RPBE on r²SCAN+rVV10 geometries run on a shorted capacitor of polar (Pca21) Hf0.5Zr0.5O2 (001) between Ti-ended TiN(111) electrodes, 8 cation planes thick, ordered alloy, rock-salt TiN strained to fit the film, abrupt single-domain model, polarization counted from cubic fluorite, with 1/2 F added for each outermost cation at its top interface (remark: not checked against measurements; sensitive to spin) finished: ferroelectric modulation of the two-interface mean electron barrier (P↑ minus P↓) = 0.30 eV
harmonic transition-state theory on r²SCAN+rVV10//rev-vdW-DF2 run on dissociation of MoN(PF₃)* into MoN* and PF₃* on Mo/N-terminated β-Mo₂N(001) (remark: the same calculation in rev-vdW-DF2 missed its lab check on barriers; no saddle was found on the path) finished: 300 °C reverse rate constant per site at unit coverages, log10(k/s⁻¹) = 9.4
PBEsol run on a-HfO₂ with 6.7 surface OH sites per nm², band of the Hf-Cl stretch of Cl bonded to Hf (mixed with the antisymmetric Hf-O stretch of OH bonded to two Hf; one mode per cell) at the reacting site after the step O-H* + HfCl4 → O-HfCl3* + HCl, cell area 1.2 nm² (remark: one small patch, and a learned potential made the glass; the product may have lower forms) finished: d_avg of the bonds involved in the stretching mode = 2.345 Å
r²SCAN+rVV10 run on a shorted capacitor of polar (Pca21) ZrO2 (001) on Ti-ended TiN(111) and under Mo(110), 8 cation planes thick, rock-salt TiN and bcc Mo strained to fit the film, abrupt single-domain model, polarization counted from cubic fluorite, polarized toward the top interface (remark: not checked against measurements) finished: out-of-plane zero-field polarization of the structure at the film center, relative to cubic fluorite = 59.5 μC cm⁻², electric displacement at the centre of the film = 61.2 μC cm⁻², out-of-plane strain at the film centre with respect to bulk constrained to the same in-plane lattice = -0.2 %, mean out-of-plane polar shift between the cation and anion sublattices in the bulk = 0.29 Å
HSE06 on r²SCAN geometries run on amorphous InZnO_x (In/Zn = 2/1), O atom (bonded to 4 In; 3.66 Å from the defect) at an O vacancy holding two H (charge +2; as one H on metal and a hydroxyl; the missing O was bonded to 1 In and 2 Zn; nearest metals Zn at 1.7 Å, In at 2.1 Å, Zn at 2.5 Å, In at 3.4 Å and In at 3.5 Å) (remark: such values missed their lab check; a learned potential made the glass) finished: C_Q (e²qQ/h) of ¹⁷O = 3.13 MHz
TASK on r²SCAN+rVV10 geometries run on 2H-WSe₂:Sb (P63/mmc, 6.25% Se-site substitution, [Sb] = 2.0×10²¹ cm⁻³), layered crystal in bulk form, neutral dopant superlattice, r2SCAN+rVV10 cell parameters of the undoped host, SOC excluded (remark: not checked against measurements) finished: hole Fermi energy Ev − EF of the undoped host at equal hole density in the rigid-band approximation = 0.460 eV, g(EF) of the undoped host in the rigid-band model at equal hole concentration = 1.1e+22 per eV per cm³
ωB97M-V/C-PCM//B3LYP-D4 run on Si-O bond breaking by H₃PO₄ (aqueous, SiO_xN_y cluster model Si(OSiH₃)₂(NH₂)-OSiH₃), associative pathway, 3 additional explicit waters, etchant concentration 1 mol/L (remark: this method missed its lab check) finished: free energy of the adduct intermediate relative to the isolated reactants at 25 °C = -22.6 kJ mol⁻¹
r2SCAN run on anatase TiO2 (space group I41/amd), Sn on Ti's site (remark: this charge state isn't settled) finished: Bader charge on Sn for defect charge state q = +2 = 2.63 e
r²SCAN+rVV10 run on short-circuited WSi₂/o-HfO₂/WSi₂ heterostructure (polar Pca2_1 phase, Si-terminated electrodes, all layers (001)-oriented), 8 cation planes thick, tetragonal WSi2 strained to fit the film, abrupt single-domain model, polarization counted from cubic fluorite, polarized from bottom to top, with one O moved from the film's outermost layer into the electrode at the top interface, one per 52 Å², neutral cell, planes counted from the interface that the polarization points away from (remark: not checked against measurements) finished: mean QTAIM charge of the cations in cation plane 1 = 2.53 e, mean QTAIM charge of the cations in cation plane 2 = 2.66 e, mean QTAIM charge of the cations in cation plane 3 = 2.66 e, mean QTAIM charge of the cations in cation plane 4 = 2.66 e, mean QTAIM charge of the cations in cation plane 5 = 2.66 e, mean QTAIM charge of the cations in cation plane 6 = 2.66 e
LAK on r²SCAN geometries run on amorphous mixed oxide of indium, gallium and zinc in the atomic proportions 5:1:3, In atom (neighbours O at 2.08, 2.11, 2.14, 2.17 and 2.21 Å; nearest metal Zn at 3.00 Å; 2.44 Å from the defect) at an O vacancy (charge +2; the missing O was bonded to 3 In and 1 Zn; nearest metals Zn at 2.2 Å, In at 2.4 Å, In at 2.5 Å, In at 2.6 Å and In at 3.0 Å) (remark: such values missed their lab check, which had only other elements; a learned potential made the glass) finished: ¹¹⁵In C_Q = 199 MHz, quadrupole asymmetry parameter η = 0.47
r2SCAN run on hexagonal aluminium nitride (space group P6₃mc), Na on Al's site at the threading screw (c-type) dislocation, screw dislocation, b = [0001], line parallel to b, lowest-energy core configuration found, 1 defect per 10.0 Å of dislocation length finished: distance between sodium and its closest atom in the bulk, charge -2 = 2.18 Å, net charge on the sodium atom from Löwdin population analysis, for the bulk defect with total charge -2 = 0.81 e
transition-state theory on HSE06-D3(BJ)//r²SCAN+rVV10 run on amorphous SiO2 with 4.1 OH per nm², etch step (*O)2SiF2 + ClF3(g) → (*O)SiF3 + *OClF2 (ClF3 breaking the Si-O back bond; once the site has reacted with 1 HF), at the Si that starts bonded to F at 1.57, F at 1.58, O at 1.60 and O at 1.61 Å, whose 1.61 Å bond breaks, 1.45 nm² cell (remark: r2SCAN+rVV10 missed its lab check on barriers; a higher saddle may lie on the way; a lower path may exist; one patch of a glass that a learned potential made; one site of one small amorphous model; the surface is metastable, as it has a lower form) finished: log10 of the reaction rate per free site in s⁻¹ from the gas phase at 1 Torr and 25 °C = -3.7, log10 of the reaction rate per free site in s⁻¹ from the gas phase at 1 Torr and 250 °C = -2.0, log10 of the reaction rate per free site in s⁻¹ from the gas phase at 1 Torr and 600 °C = -0.9, log₁₀ of the surface reaction rate constant k (s⁻¹) from the adsorbed state at 25 °C = 0.8, log₁₀ of the surface reaction rate constant k (s⁻¹) from the adsorbed state at 250 °C = 5.5, log₁₀ of the surface reaction rate constant k (s⁻¹) from the adsorbed state at 600 °C = 8.0
r2SCAN run on amorphous mixed oxide of indium, gallium and zinc in the atomic proportions 1:2:1, Ga atom (bonded to 5 O; 4.00 Å from the defect) at an O vacancy with one H 2.4 Å away (charge -1; as H on metal; the missing O was bonded to 3 Ga; the metals nearest to the vacant site are Ga at 1.4 Å, Zn at 2.0 Å, Ga at 2.3 Å, Zn at 3.0 Å and Ga at 3.2 Å) (remark: not checked against measurements; a learned potential made the glass; metals trap two of the electrons, and in HSE06 such forms are almost never as stable as charge +1; without the cell's charged background, about 0.2 eV higher per unit of positive charge; with the core hole its sign may differ) finished: initial-state Ga 1s binding energy relative to the average for gallium in the defect-free film = 0.19 eV, initial-state chemical shift of the Ga 1s XPS binding energy from the same atom's defect-free value = 0.36 eV
PBEsol on rescaled r²SCAN geometries run on Ru2Si (space group Pnma), free-standing 0.2 nm thick (010) film, 1 atomic layer, 300 K, current along [001] (remark: not checked against measurements) finished: Sharvin conductance per unit width = 1.81 G₀/nm, Sharvin conductance per unit area = 0.704 ×10¹⁵ S/m², Sharvin conductance per unit area relative to the bulk value = 1.29, fraction of bulk conductivity at the same constant scattering time = 1.17, ratio of majority-spin to total ballistic conductance = 54 %
r²SCAN+rVV10//rev-vdW-DF2 run on the reaction Ir(acac)(CO)2* → Ir(acac)(CO)* + CO* on Ir(111) precovered with 5.6 NH per nm², 1.61 nm² cell, acac: acetylacetonate (remark: the same calculation in rev-vdW-DF2 missed its lab check on clean surfaces' barriers; the layer has a lower arrangement that the search missed; the search may have missed a lower arrangement of the layer) finished: intrinsic activation energy of the surface step, from the adsorbed reactant = 0.83 eV, transition-state level on the energy profile, with the gas-phase reactant as zero = -2.13 eV, difference in gas-referenced transition-state energy between the covered and clean surfaces (covered − clean) = 1.08 eV
ωB97M-V//ωB97X-D3(BJ) run on the gas-phase dissociation Se(NH2)(OtBu) → Se(NH2) + OtBu (remark: not checked against measurements) finished: dissociation energy at 0 K = 2.25 eV
PBEsol run on wurtzite GaN with 25% Zn and 8.33% Mo on the cation sublattice, zero external stress, single Ga₃₂Zn₁₂Mo₄N₄₈ SQS cell, concerted ferroelectric switching via layered hexagonal geometry (remark: not checked against measurements; an electronic state is unsure; a structure has almost no gap, so the k-mesh may be too coarse; a structure wasn't relaxed in its final electronic state) finished: energy barrier to polarisation reversal, ΔEb = 310.5 meV per formula unit, reaction energy of polarization switching, E_final − E_initial, without dopant rearrangement = 15.0 meV per formula unit
optB88-vdW//rev-vdW-DF2 run on reaction Rh(CH2CHCH2)(CO)2* + H* → Rh(CO)2* + CH3CHCH2* on Si-terminated MnP-type RhSi(011) (axes b < a < c) precovered with 12.6 H per nm², surface cell area 1.58 nm² (remark: the same calculation in rev-vdW-DF2 missed its lab check on clean surfaces' barriers; the layer rearranges into a higher form than its reference, and a lower one may exist; the barrier may be too low, as DFT didn't follow the whole path; DFT didn't follow the whole path) finished: activation barrier with respect to the separately adsorbed reactants = 1.06 eV
r²SCAN on HSE06 geometries run on 3C-carborundum (space group F4̄3m), Si-site Cu, 3C polytype, charge -1, spin 1, about C3v symmetry, nucleus: Cu with 4 C at 1.99 to 2.02 Å, part of the defect and with the most spin (remark: transition-metal guests' couplings missed their lab check; much of the isotropic part may be the PAW potential's error; the orbital term is left out, and may be large) finished: isotropic hyperfine coupling constant a_iso for ⁶³Cu = -122 MHz
r²SCAN molecular dynamics run on initially clean Si(100)-p(2×2) (asymmetric dimers) with 1.7 HCl/nm² added, recoil ejection of H from the surface, H atom 0.51 Å below the topmost atom, with 1 H-Si bond to the surface, 3.706 eV recoil along the outward surface normal, 1.18 nm² cell, 0 K, single trajectory finished: net potential-energy increase ΔEp after 2.14 fs = 1.10 eV, net potential-energy increase ΔEp after 4.94 fs = 2.49 eV, net potential-energy increase ΔEp after 9.17 fs = 3.12 eV, net potential-energy increase ΔEp after 15.19 fs = 3.38 eV
LC-ωPBE-D3(BJ)/SMD//B3LYP-D4 run on Si(SiH₃)F₂-H + H2O (aqueous Si–H cleavage, H₃PO₄-assisted, Si cluster model), associative pathway, 3 additional explicit waters, etchant concentration 1 mol/L (remark: this method missed its lab check) finished: activation free energy at 25 °C (largest rise from the reactants or any earlier minimum) = 69.3 kJ mol⁻¹, log10 of the pseudo-first-order Eyring rate constant per bond in s⁻¹ at 25 °C and 1 mol/L etchant = 0.6
HSE06 run on wurtzite gallium(III) nitride (space group P6₃mc), Ga-site B adjacent to the Be interstitial, charge +1, spin 1/2, about Cs symmetry, nucleus: Ga with 4 N at 1.93 to 1.95 Å, 4.81 Å from the atom with the most spin, mean of 2 alike (remark: this charge is never the stable one) finished: ⁶⁹Ga quadrupolar coupling constant CQ = 2.83 MHz, η = 0.31, local spin population from Voronoi analysis = 0.005 electrons, net s-electron spin within the atom's projector augmented-wave sphere = 0.003 electrons, l = 1 component of the spin population in the atom's PAW sphere = 0.003 electrons
HSE06 run on beta-gallia, O-site C adjacent to Ga-site Ca, charge 0, spin 1/2, on the O site with 3 Ga at a mean 1.91 Å and the Ga site with 6 O at a mean 2.00 Å, about C1 symmetry, nucleus: Ca with 5 O at 2.16 to 2.34 Å and 1 C at 2.58 Å, part of the defect, 2.58 Å from the atom with the most spin (remark: the isotropic part lacks core polarization) finished: ⁴³Ca Fermi-contact hyperfine constant = -19.4 MHz, anisotropic ⁴³Ca hyperfine constant b (A∥ = a + 2b) = -2.64 MHz
ωB97X-D3(BJ) run on gaseous Ni(SiCl3)Cl finished: electric dipole moment = 3.25 D